Compound & Symmetry & System & Functional & Remark & Result \\
\hline
bare TiN(111), ending in Ti & - & surface Ti atom (bonded to 3 N, and to O and Ru of the adsorbate; 0.2 Å above the adsorbate-free surface's top heavy atom) beside reacted RuO4 (split into Ru (on Ti) and 4 × O (on Ti)), coverage 1.08 per nm² & r2SCAN on r2SCAN+rVV10 geometries & other products may be lower & Bader charge of Ti (ground state) 1.50 e; Bader charge of Ti (with the core hole, counting its charge) 1.12 e \\
amorphous 1:3:6 indium-gallium-zinc oxide & - & Zn atom (with a share of the trapped electrons; neighbours O at 1.91 and 1.91 Å; nearest metal Ga at 2.45 Å; 1.52 Å from the defect) at an O vacancy (charge 0; the missing O was bonded to 1 Ga and 3 Zn; nearest metals Zn at 1.5 Å, Ga at 1.6 Å, Zn at 2.0 Å, Zn at 2.7 Å and Zn at 3.5 Å) & r2SCAN meta-GGA & not checked against measurements; a learned potential made the glass; with the core hole its sign may differ & initial-state Zn 1s binding-energy shift (relative to its element's mean in the defect-free film) 1.05 eV; initial-state Zn 1s binding-energy shift (relative to the same atom without the defect) 0.38 eV \\
tetragonal GeSi3 & P-4m2 & Sr(Si) center, an ordered alloy, on the 2g site with 2 Si + 2 Ge neighbours at a mean 2.38 Å & DD-RSH-CAM & a charge may not be stable; may be too deep; this method missed its lab check & transition level below conduction band (-1/-2) 0.00 eV \\
F adsorbed on clean Si(111)-2×2 (adatom and rest-atom structure), 1.3 atoms/nm² & - & reaction F(g) → F(surface), 1.53 nm² cell & rev-vdW-DF2//r2SCAN+rVV10 & r2SCAN+rVV10 missed its lab check on metals & mean reaction energy (from zero up to this coverage) -5.71 eV \\
gallium-doped zinc blende Zn0.67Mg0.33O, 8.33% of cation sites, with vacancy compensation on 4.17% of cation sites & - & stress-free, one quasi-random Zn26Mg16Ga4O48 cell & HSE06 on r2SCAN+rVV10 geometries & not checked against measurements & energy relative to the wurtzite phase 37.3 meV per formula unit \\
monoclinic HfO2 & P2_1/c & Si(Hf)–Si(Hf) center, charge -1, spin 1/2, about C1 symmetry, nucleus: O with 3 Hf at 2.09 to 2.15 Å, 2.75 Å from the atom with the most spin & HSE06 hybrid DFT & this charge is never the stable one & isotropic ¹⁷O hyperfine coupling a -57.1 MHz; axial ¹⁷O hyperfine coupling b (A∥ = a + 2b) -6.80 MHz; quadrupole coupling eQVzz/h of ¹⁷O 0.69 MHz; field-gradient asymmetry η 0.58; net spin on the atom (in its Voronoi cell) 0.066 electrons; net s spin on the atom (in its PAW sphere) 0.006 electrons \\
an intermediate of the gas-phase ligand exchange Ta((CH3)3CN)(N(CH3)2)3 + SiH2Cl2 → TaH((CH3)3CN)(N(CH3)2)2 + SiHCl2N(CH3)2 & - & singlet, with both the old and the new bonds, off the path & r2SCAN-D4//ωB97X-D3(BJ) & not checked against measurements & enthalpy at 298 K relative to the separated reactants -28.2 kJ/mol \\
low-cristobalite SiO2(101) (single-silanol coverage: 4.9 nm⁻²) & - & band of the Si-O stretch of OH bonded to Si (mixed with the bend of OH bonded to Si; motion of the slab's own bonds; the higher in wavenumber of 2 such; one mode per cell) at the reacting site before the step O-SiMe3* + SiH2Cl2 → O-SiH2Cl* + SiMe3Cl (earlier: SiMe3(NMe2) binds at O-H and loses NMe2 as HNMe2), 1.6 nm² cell & r2SCAN+rVV10 & such values missed their lab check in r2SCAN+rVV10 & harmonic wavenumber 952 cm-1 \\